Simulation summary

[DFT-r2SCAN] tetragonal SrRh2Zn2 in I4/mmm, no. 139: wavelength (dip in reflectance) = 470 nm, reflectance (dip in reflectance) = 45 %